Simulation summary

HISS gives Mg on In's site in bixbyite In2O3 (Ia-3) (on the In site with 6 O neighbours at a mean 2.19 Å, net spin 1 μB at charge 0 and 0 μB at charge -1, in a metastable form at charge -1) (remark: the same atoms are lower as another defect; such values missed their lab check) a vertical emission energy for recombination of a conduction band electron with the defect in charge state 0 of 0.72 eV and a vertical excitation energy from the defect level to the CBM, initial charge state -1 of 3.43 eV. HSE06//r²SCAN+rVV10 predicts that the reaction HF(g) → HF(surface, split or whole) on GaN(0001) with 75% of the surface Ga atoms terminated by OH and 25% by H2O, after adsorption of 1.9 HF/nm² (1.05 nm² cell) (remark: not checked against measurements; a rebuilt layer, which a real surface needn't reach; the polar slab has an unscreened field; the starting surface has a lower form) has a ΔEr averaged over coverage from 0 to this value of -1.61 eV. r²SCAN+rVV10 gives the etch step *Al + *NH2 + HCl(g) → *Al-Cl + NH3(g) (HCl turning NH2 into NH3; once the site has reacted with 1 HCl) on AlN(10-10), with one NH2 on each top Al and one H on each top N (0.93 nm² cell) (remark: not checked against measurements; includes the relief of any strain from the step before) an energy of reaction for infinitely separated reactants and products of 0.71 eV and a ΔE (separated reactants → adsorbed products) of 2.67 eV. optB88-vdW//rev-vdW-DF2 gives the surface reaction Zn(C2H5)2(ads) → Zn(C2H5)(ads) + C2H5(ads) on Mo(110) at an initial C2H5 coverage of 3.6 nm⁻² (1.12 nm² cell) (remark: the same calculation in rev-vdW-DF2 missed its lab check on clean surfaces' barriers; the layer rearranges into a higher form than its reference, and a lower one may exist) a transition-state energy relative to the gas-phase reactant of -1.48 eV and a ΔΔE_TS (covered − clean, each vs. gas phase) of 0.21 eV. r2SCAN predicts that a Zn atom (bonded to 3 O; to 4 O without the defect; 2.38 Å from the defect) at an O vacancy (charge 0; the missing O was bonded to 1 In, 2 Ga and 1 Zn; nearest metals Ga at 1.6 Å, Ga at 1.6 Å, In at 2.2 Å, Zn at 2.4 Å and In at 3.7 Å) in amorphous In-Ga-Zn-O (In:Ga:Zn = 2:1:1) (remark: such values missed their lab check; a learned potential made the glass) has a ⁶⁷Zn quadrupolar coupling constant C_Q of 52.1 MHz and a quadrupolar asymmetry of 0.15. PBEsol on HSE06 geometries gives C on O's site next to C on O's site in α-Al2O3 (R-3c) (charge 0, spin 1, about C1 symmetry, nucleus: Al with 5 O at 1.86 to 2.01 Å and 1 C at 1.98 Å, 1.98 Å from the atom with the most spin, mean of 2 alike) an aluminum-27 nuclear quadrupole coupling eQV_zz/h of -7.14 MHz and a N↑ − N↓ in the atom's Voronoi cell of 0.068 electrons. DD-PBE0 predicts that O interstitial in amorphous Ga-Zn-O (Ga:Zn = 1:1) (remark: a learned potential made the glass; not checked against measurements, and a related check on crystals missed) has a σ of ε(0/-2) over sites of 0.20 eV and a std. dev. among sites of the 0/-2 transition energy level w.r.t. the VBM of 0.22 eV. r²SCAN ΔSCF on r²SCAN+rVV10 geometries predicts that a Cl atom (bonded to Si; one of 2 alike) of intact adsorbed SiMeCl3 on Ir(111), with a quarter layer of O in fcc hollows (2×2) (coverage 0.98 per nm²) (remark: not checked against measurements; at best metastable, as a reacted form is lower) has an initial-state part of the Cl 2p3/2 shift (relative to Cl bonded to Si in gaseous SiMeCl3, after adding the adsorbate-free surface's work function) of 0.82 eV.